At the DFT-PBE level, the Ru2NbTi (110) surface (space group P4/mmm, no. 123) (8.6 Å film) shows a work function of 4.54 eV.
According to revPBE+D3(BJ), a neutral Ga vacancy in a sheet of GaSe (36-atom cell) has a work function of 5.36 eV.
According to DFT (LDA), the Fe2MoB4 (001) surface (space group Immm, no. 71) (18.8 Å film) has a work function of 4.77 eV.
According to DFT-PBEsol, the CoRuV2Ge2 (100) surface (space group Pmn2_1, no. 31) (3.8 Å film) has a work function of 4.63 eV.
According to DFT-PBE, the FeTeS (010) surface (space group Pmn2_1, no. 31) (9.6 Å film) (remark: doubtful) has a work function of 4.79 eV.
According to DFT-PBE, the TaZrLi (10-10) surface (space group P6_3/mmc, no. 194) (8.2 Å film) has a work function of 3.48 eV.
According to DFT-PBEsol, the FeCo (001) surface (space group Imma, no. 74) (4.0 Å film) has a work function of 4.91 eV.
According to PBE+D3(BJ), a two-dimensional structure of NbSSe (space group R3m, no. 160) (2 layers) (remark: doubtful) has a work function of 5.83 eV.
At the DFT (LDA) level, a (110) slab of β-brass (ZnCu) (10.5 Å film) shows a work function of 5.01 eV.
According to r²SCAN+SOC, a (110)-oriented film of In2CuAu3 (about 8 Å thick, with Al for the outermost In) has a work function of 4.80 eV.
At the PBE+D3(BJ) level, a two-dimensional structure of Zn2NCl (space group R3m, no. 160) (3 layers) (remark: doubtful: the k-mesh, or the interpolation on it, may be too coarse) shows a work function of 3.51 eV.
According to DFT-r2SCAN, the (010) surface of W2MoGe2Si4 (space group Imm2) (14.7 Å film) has a work function of 4.95 eV.
At the DFT-PBEsol level, the FeSi-type RuGe (001) surface (9.7 Å film) shows a work function of 4.66 eV.
According to DFT-PBEsol, the VHfSi (100) surface (space group P4/nmm, no. 129) (5.4 Å film) has a work function of 4.18 eV.
According to DFT-PBE, the (001) surface of PdAu2 (space group I4/mmm) (12.1 Å film) has a work function of 5.15 eV.
At the DFT (LDA) level, the (001) surface of Ru2Al3 (space group I4/mmm) (7.1 Å film) (remark: doubtful: the k-mesh, or the interpolation on it, may be too coarse) shows a work function of 3.51 eV.
According to DFT-r2SCAN, a (100) film of AlCu (about 9 Å thick, with Pt for the outermost Al) has a work function of 4.49 eV.
At the DFT-PBEsol level, a (001) film of NiFe (about 8 Å thick ({311} on the underlying cubic axes), with Mn for the outermost Fe) shows a work function of 4.08 eV.
At the DFT-PBEsol level, the WTi (100) surface (space group Cmmm, no. 65) (6.3 Å film) shows a work function of 3.87 eV.
At the WC level, the B2 ZnTi (110) surface (4.4 Å film) shows a work function of 4.41 eV.
At the DFT-PBE level, the WSiC2 (11-20) surface (space group P3m1, no. 156) (4.6 Å film) shows a work function of 4.39 eV.
According to DFT-r2SCAN, a (100) film of PdNiGe2 (about 9 Å thick (on the ordered crystal's own axes)) has a work function of 4.70 eV.
According to DFT-r2SCAN, a (010)-oriented film of titanium monosilicide (TiSi) (about 8 Å thick, with Zr for the outermost Ti) has a work function of 3.27 eV.
At the PBE+D3(BJ) level, a two-dimensional structure of iron monosulfide (FeS) (space group P4/nmm, no. 129) (2 layers) (remark: doubtful) shows a work function of 4.82 eV.